Simulation summary

| crystal | symmetry | system | method | result |
|---|---|---|---|---|
| monoclinic HfO2 | P21/c | Ba on Hf's site next to W on Hf's site, charge -1, spin 1/2, about C1 symmetry, nucleus: Hf with 7 O at 2.06 to 2.23 Å, 3.85 Å from the atom with the most spin | r2SCAN on HSE06 geometries | integrated spin magnetization in the atom's Voronoi volume 0.010 electrons |
| ordered Hf0.5Zr0.5O2 | Pc | Al_Zr–Ta_Hf center, polar orthorhombic phase, Hf and Zr in alternate (001) planes, charge -1, spin 1/2, about C1 symmetry, nucleus: Hf with 7 O at 2.04 to 2.25 Å, 3.49 Å from the atom with the most spin | hybrid DFT (HSE06) | integrated spin magnetization in the atom's Voronoi volume 0.003 electrons; integrated d spin density inside the atomic PAW sphere 0.002 electrons |
| elemental silicon-I | - | Zn_Si–Ni_i center, charge -1, spin 1/2, about Cs symmetry, nucleus: Ni with 5 Si at 2.30 to 2.34 Å and 1 Zn at 2.38 Å, part of the defect and with the most spin | PBEsol on HSE06 geometries | integrated spin magnetization in the atom's Voronoi volume 0.149 electrons |
| zinc-blende GaP | F-43m | Si on Ga's site next to a vacancy of Ga, charge -1, spin 1/2, about C1 symmetry, nucleus: P with 3 Ga at 2.31 to 2.33 Å, 3.63 Å from the atom with the most spin | r2SCAN on HSE06 geometries | integrated spin magnetization in the atom's Voronoi volume 0.019 electrons |